Simulation summary

## reaction Mo((CH3)3CN)2* → Mo(CH3C(CH2)(CH3)N)((CH3)3CN)* + H* on Si-terminated hexagonal MoSi2(10-11)
RPBE//rev-vdW-DF2 results
transition-state energy relative to the adsorbed reactant: 1.47 eV

## decomposition of chemisorbed or physisorbed Ti(NH)Cl2 to surface-bound TiNCl2 and H on N/Ti-terminated TiN(100)
optB88-vdW//rev-vdW-DF2 results
remark: the same calculation in rev-vdW-DF2 missed its lab check
transition-state energy relative to the adsorbed reactant: 1.27 eV

## the reaction cyclo[C(CH(CH)(CH2))CCHC(CH3)(O)CCH]* → CH3C(O)CCHC(CCH)CH(CH)CH2* on Ru(10-15)
r²SCAN+rVV10//rev-vdW-DF2 results
remark: the same calculation in rev-vdW-DF2 missed its lab check
transition-state energy relative to the adsorbed reactant: 1.12 eV

## reaction Ti(CH3CH(CH2)CH3)(N(CH3)2)2Cl* → Ti(CH3C(CH2)CH3)(N(CH3)2)2Cl* + H* on Al-terminated Al3Ti(110)
r²SCAN+rVV10//rev-vdW-DF2 results
remark: the same calculation in rev-vdW-DF2 missed its lab check; may include the slab's own magnetism; further bonds break past the saddle
transition-state energy relative to the adsorbed reactant: 1.16 eV

## decomposition of surface-bound MoCl4 to surface-bound MoCl3 and Cl on Mo(110) already carrying 5.3 Cl adatoms per nm², supercell area of 1.12 nm²
r²SCAN+rVV10//rev-vdW-DF2 results
remark: the same calculation in rev-vdW-DF2 missed its lab check on clean surfaces' barriers; the layer rearranges into a higher form than its reference, and a lower one may exist; it may split as it lands; further bonds break past the saddle
transition-state energy relative to the adsorbed reactant: 0.88 eV

## decomposition of chemisorbed or physisorbed CHNH2 to surface-bound CHNH and H on Al/Co-terminated CoAl(110)
rev-vdW-DF2 results
remark: this method missed its lab check
transition-state energy relative to the adsorbed reactant: 0.81 eV

## Ta(HBr)(NH2)Br4* → Ta(NH2)Br4* + HBr* on the N-terminated ε-TaN(10-11) surface
rev-vdW-DF2 results
remark: this method missed its lab check; only an estimate, as no saddle converged; a reactant or product has no intact minimum; further bonds break past the saddle
transition-state energy relative to the adsorbed reactant: 0.00 eV

## reaction RhCp(CO)2* → RhCp(CO)* + CO* on Rh(111) precovered with 1.3 (Cp) per nm², supercell area of 1.57 nm²
optB88-vdW//rev-vdW-DF2 results
remark: the same calculation in rev-vdW-DF2 missed its lab check on clean surfaces' barriers; it may split as it lands
transition-state energy relative to the adsorbed reactant: 0.12 eV

## SiH2N(CH3)2(ads) → N(CH3)2(ads) + SiH2(ads) on C54-phase TiSi2(111) with Si termination
r²SCAN+rVV10//rev-vdW-DF2 results
remark: the same calculation in rev-vdW-DF2 missed its lab check
transition-state energy relative to the adsorbed reactant: 0.75 eV

## the reaction ring-C6* → chain-C6* on Si-terminated tetragonal WSi2(112), chain-C6: a chain of bare carbon atoms, ring-C6: a ring of bare carbon atoms
rev-vdW-DF2 results
remark: this method missed its lab check; the surface itself rearranges; a pose that displaces a surface atom is lower
transition-state energy relative to the adsorbed reactant: 1.15 eV

## reaction CHNH2* → NH2* + CH* on Si-terminated IrSi(011) (axes b < a < c)
r²SCAN+rVV10//rev-vdW-DF2 results
remark: the same calculation in rev-vdW-DF2 missed its lab check
transition-state energy relative to the adsorbed reactant: 0.66 eV

## SiH2F2(ads) → SiHF2(ads) + H(ads) on Si-terminated NiSi2(111)
RPBE//rev-vdW-DF2 results
transition-state energy relative to the adsorbed reactant: 0.70 eV
TS energy vs. gas-phase reactant: 0.79 eV

## the reaction CH2CH2OH* → CH2CHOH* + H* on Ni(111)
optB88-vdW//rev-vdW-DF2 results
remark: the same calculation in rev-vdW-DF2 missed its lab check
transition-state energy relative to the adsorbed reactant: 0.59 eV

## dissociation of adsorbed CHF2 into adsorbed CF2 and H on Ir(211)
r²SCAN+rVV10//rev-vdW-DF2 results
remark: the same calculation in rev-vdW-DF2 missed its lab check; the saddle is mainly another motion than the bond's breaking
transition-state energy relative to the adsorbed reactant: 0.25 eV

## the reaction SiCl3OCH(CH2N(CH3)2)(CH3)* → dmap* + SiCl3* on Ni-terminated δ-Ni2Si(100) (axes b < a < c), dmap: 1-dimethylamino-2-propoxide
optB88-vdW//rev-vdW-DF2 results
remark: the same calculation in rev-vdW-DF2 missed its lab check; it probably has a faster way to split; DFT didn't follow the whole path
transition-state energy relative to the adsorbed reactant: 0.93 eV
TS energy vs. gas-phase reactant: -0.96 eV

## reaction AlH3(N(CH3)3)* → AlH2(N(CH3)3)* + H* on Al/Sc-terminated Al3Sc(111) precovered with 10.3 Sc per nm², supercell area of 1.16 nm²
rev-vdW-DF2 results
remark: this method missed its lab check on clean surfaces' barriers; it may split as it lands; the saddle has no imaginary mode on a rigid slab
transition-state energy relative to the adsorbed reactant: 0.10 eV

## the reaction AlH(dmap)* → Al(dmap)* + H* on Al/Ni-terminated NiAl(110), dmap: 1-dimethylamino-2-propoxide
rev-vdW-DF2 results
remark: this method missed its lab check
transition-state energy relative to the adsorbed reactant: 0.20 eV

## reaction ZrBr4* → ZrBr3* + Br* on Si-terminated ZrSi2(021) (axes c < a < b)
rev-vdW-DF2 results
remark: this method missed its lab check
transition-state energy relative to the adsorbed reactant: 0.31 eV
TS energy vs. gas-phase reactant: -1.44 eV

## the reaction Mo(HBr)(NH2)* → Mo(NH2)* + HBr* on Mo/N-terminated β-Mo2N(001)
r²SCAN+rVV10//rev-vdW-DF2 results
remark: the same calculation in rev-vdW-DF2 missed its lab check
transition-state energy relative to the adsorbed reactant: 0.37 eV

## elementary step CH3NCH* → CH3N* + CH* over the Si termination of CoSi2(111) covered by an additional 13.5 Si atoms per nm², supercell area of 1.12 nm²
RPBE//rev-vdW-DF2 results
remark: the surface itself rearranges
transition-state energy relative to the adsorbed reactant: 1.27 eV
activation energy of the reverse reaction from the separately adsorbed products: 2.00 eV
change in transition-state energy from the clean surface, with both energies relative to the gas: -0.05 eV

## dissociation of adsorbed CH2C(C)CH2 into adsorbed CH2CC and CH2 on the Al-terminated RuAl(100) surface
rev-vdW-DF2 results
remark: this method missed its lab check
transition-state energy relative to the adsorbed reactant: 2.24 eV

## HCHO(ads) → HCO(ads) + H(ads) on Si-terminated TaSi2(10-12)
RPBE//rev-vdW-DF2 results
remark: the surface itself rearranges
transition-state energy relative to the adsorbed reactant: 1.11 eV
TS energy vs. gas-phase reactant: -0.03 eV

## decomposition of chemisorbed or physisorbed CH3CH(CH3)NCHCNCH(CH3)CH3 to surface-bound CH3CH(CH3)NCCHNC(CH3)CH3 and H on Co/Si-terminated CoSi(100)
r²SCAN+rVV10//rev-vdW-DF2 results
remark: the same calculation in rev-vdW-DF2 missed its lab check; the slab's lower magnetic state isn't used
transition-state energy relative to the adsorbed reactant: 0.88 eV

## the reaction MoO(OH)Cl2* → MoOCl2* + OH* on Si-terminated Mo3Si(110)
r²SCAN+rVV10//rev-vdW-DF2 results
remark: the same calculation in rev-vdW-DF2 missed its lab check
transition-state energy relative to the adsorbed reactant: 0.48 eV

## the reaction AlH2F* → AlH2* + F* on W(110)
RPBE//rev-vdW-DF2 results
transition-state energy relative to the adsorbed reactant: 1.29 eV
TS energy vs. gas-phase reactant: -1.58 eV

## Al(C2H5)2F(ads) → Al(C2H5)2(ads) + F(ads) on Al-terminated Al3Ta(110)
r²SCAN+rVV10//rev-vdW-DF2 results
remark: the same calculation in rev-vdW-DF2 missed its lab check; the top lies below the separated reactants or products
transition-state energy relative to the adsorbed reactant: 0.77 eV
TS energy vs. gas-phase reactant: -1.24 eV

## the reaction AlH(CH3)Br* → AlH(CH3)* + Br* on Al-terminated γ-TiAl(110)
rev-vdW-DF2 results
remark: this method missed its lab check
transition-state energy relative to the adsorbed reactant: 0.15 eV
TS energy vs. gas-phase reactant: -1.68 eV

## the reaction SiCl2* → SiCl* + Cl* on Ni/Si-terminated NiSi(010) (axes b < a < c)
r²SCAN+rVV10//rev-vdW-DF2 results
remark: the same calculation in rev-vdW-DF2 missed its lab check; the surface itself rearranges
transition-state energy relative to the adsorbed reactant: 0.52 eV
TS energy vs. gas-phase reactant: -2.67 eV

## the reaction HfCp(NH)* → HfCpN* + H* on Hf/N-terminated HfN(100)
rev-vdW-DF2 results
remark: this method missed its lab check; the program warned about an electronic state; the barrier may be too low, as DFT didn't follow the whole path
transition-state energy relative to the adsorbed reactant: 1.02 eV

## the reaction CHC* → C2* + H* on Al/Rh-terminated RhAl(110)
RPBE//rev-vdW-DF2 results
transition-state energy relative to the adsorbed reactant: 1.27 eV